We ran r2SCAN+rVV10 on (AsF$_{3}$)(BF$_{3}$) (P$\bar{1}$) and found that its formation energy from the elements is -2.64 eV per atom. When CoNi$_{4}$GaTe$_{2}$ (R$\bar{3}$m) is calculated with r2SCAN, the formation energy from the elements is -0.15 eV per atom. When RuCrO5 (P-1) is calculated with r2SCAN+rVV10, the formation energy from the elements is -1.45 eV per atom. When AlPtBiSe4 (I4/mcm) is calculated with r2SCAN+rVV10, the net magnetization is 0.00 μB per atom. When Sc$_{2}$BiTe (P$\bar{6}$m2) is calculated with r2SCAN, the mean atomic volume is 26.8 Å³/atom. When Mn$_{4}$Si$_{3}$ (P2/m) is calculated with r2SCAN, the mass density is 5.82 g/cm3, the energy relative to competing phases is 21 meV per atom, the cohesive energy is 4.18 eV per atom and the DOS at E$_{F}$ is 0.38 per eV per atom. When In$_{2}$B$_{3}$ (C2/m) is calculated with r2SCAN, the mass density is 5.53 g/cm3. When ScAlSe3 (Cmc21) is calculated with r2SCAN+rVV10, the net magnetization is 0.00 μB per atom. We ran r2SCAN on CsSbO$_{2}$ (C2/c) and found that its B$_{0}$ is 24 GPa. When La$_{3}$TiP$_{5}$ (P6$_{3}$/mcm) is calculated with PBEsol+DMFT at 600 K with a fixed double counting, paramagnetic, the gap in the paramagnetic DMFT spectral function is 0.0 eV, the DMFT mass enhancement 1/Z is 1.00, the Sommerfeld parameter γ per f.u. in dynamical mean-field theory (DMFT) is 6.4 mJ/(mol K²), the maximum instantaneous local moment along a single axis (DMFT) is 1.55 μ_B and the largest long-lived local moment along one axis in paramagnetic DMFT is 0.00 μ_B. As measured, CaC2 (tetragonal, I4/mmm) has a density of 2.22 g/cm³ (298 K). When CaC$_{2}$ (C2/m) is calculated with r2SCAN, the mass density is 2.44 g/cm3, the energy relative to competing phases is 95 meV per atom and the cohesive energy is 5.91 eV per atom. We ran r2SCAN on CuAlNF (I$\bar{4}$2d) and found that its mass density is 3.88 g/cm3, its energy relative to competing phases is 719 meV per atom and its cohesive energy is 4.40 eV per atom. When BaSiBi (C2/m) is calculated with r2SCAN, the mass density is 6.08 g/cm3, the energy relative to competing phases is 83 meV per atom, the cohesive energy is 3.64 eV per atom and the DOS at E$_{F}$ is 0.16 per eV per atom. When Ti$_{2}$Nb$_{3}$C (C2/m) is calculated with r2SCAN, the mass density is 6.88 g/cm3, the energy relative to competing phases is 64 meV per atom, the cohesive energy is 6.36 eV per atom and the DOS at E$_{F}$ is 0.97 per eV per atom. We ran r2SCAN on SrCaFe$_{2}$As$_{3}$P (Pm) and found that its largest site-resolved magnetic moment is 2.76 μ_B, its saturation magnetization is 0.00 T, its magnitude of the spin polarisation P at the Fermi energy is 0.00 % and its E(lowest non-FM order) − E(FM) is -273 meV per magnetic atom. When Ni$_{18}$O$_{17}$(OH)$_{2}$ (R$\bar{3}$m) is calculated with r2SCAN+U+rVV10, the largest site-resolved magnetic moment is 1.67 μ_B, the saturation magnetization is 0.00 T and the E(lowest non-FM order) − E(FM) is -106 meV per magnetic atom. We ran r2SCAN+rVV10 on InAsSe3 (Pmn21) (orbitals: As In Se) and found that its Se p-projected share of the highest occupied states of the isolated monolayer is 98 %, its As s-orbital character of the CBM in the freestanding monolayer is 5 %, its As p-projected share of the lowest unoccupied states of the isolated monolayer is 45 %, its In s-orbital character of the CBM in the freestanding monolayer is 2 %, its In p-projected share of the lowest unoccupied states of the isolated monolayer is 1 % and its Se s-orbital character of the CBM in the freestanding monolayer is 6 %. When LiZn$_{2}$ScS$_{4}$ (P3m1) is calculated with r2SCAN+rVV10, the formation energy from the elements is -1.44 eV per atom. When YbScAlSi$_{2}$ (P4$_{2}$/mnm) is calculated with r2SCAN, the net magnetization is 0.00 μB per atom. We ran r2SCAN+U on FeSeF$_{7}$ (Cmc2$_{1}$) and found that its largest site-resolved magnetic moment is 4.08 μ_B, its saturation magnetization is 0.00 T and its E(lowest non-FM order) − E(FM) is -86 meV per magnetic atom. We ran r2SCAN+DMFT at 600 K with a fixed double counting, paramagnetic on ThCo$_{2}$Si$_{2}$ (I4/mmm) (double counting: fixed, bands: r2scan, kelvin: 600) and found that its gap in the paramagnetic DMFT spectral function is 0.0 eV, its DMFT mass enhancement 1/Z is 1.49, its largest long-lived local moment along one axis in paramagnetic DMFT is 0.28 μ_B and its maximum instantaneous local moment along a single axis (DMFT) is 1.36 μ_B. When Fe$_{3}$Te (P6$_{3}$/mmc) is calculated with r2SCAN, the formation energy from the elements is 0.16 eV per atom. When Ba$_{3}$MoOSe$_{4}$ (Cm) is calculated with r2SCAN, the formation energy from the elements is -1.66 eV per atom. Experimentally, ScF3 (Pm-3m) has a cohesive energy of 5.86 eV per atom (heats of formation). Experimentally, ScF3 (rhombohedral) has a density of 2.5 g/cm³. When ScF$_{3}$ (P$\bar{6}$2c) is calculated with r2SCAN, the mass density is 2.40 g/cm3, the energy relative to competing phases is 133 meV per atom and the cohesive energy is 5.79 eV per atom. When Na$_{2}$MgMn$_{2}$P$_{2}$F$_{2}$ (Cmce) is calculated with r2SCAN, the mass density is 3.48 g/cm3, the energy relative to competing phases is 15 meV per atom and the cohesive energy is 3.84 eV per atom. We ran r2SCAN on CuRuO3 (P2/m) and found that its mass density is 6.56 g/cm3, its energy relative to competing phases is 62 meV per atom, its cohesive energy is 4.70 eV per atom and its DOS at E$_{F}$ is 0.19 per eV per atom. When Rb$_{3}$Nb$_{2}$S$_{11}$ (P2$_{1}$/c) is calculated with HSEsol, the formation energy from the elements is -0.96 eV per atom. We ran r2SCAN+rVV10 on BiGa$_{3}$O$_{6}$ (Pbca) and found that its net magnetization is 0.00 μB per atom. When WOI$_{2}$ (C2/m) is calculated with r2SCAN+rVV10, the formation energy from the elements is -0.87 eV per atom. When Al$_{2}$TiS$_{4}$ (Pnma) is calculated with r2SCAN+rVV10, the mass density is 2.90 g/cm3, the energy relative to competing phases is 76 meV per atom and the cohesive energy is 4.84 eV per atom. We ran spin-polarised G0W0 from HSE06 on CuCd$_{4}$O$_{5}$ (I4/m) (start: HSE06) and found that its onset of empty d states above E$_{C}$ in HSE06-based G0W0 is 2.09 eV. We ran r2SCAN+rVV10 on Zn3AlAs3 (P4/nmm) and found that its net magnetization is 0.00 μB per atom.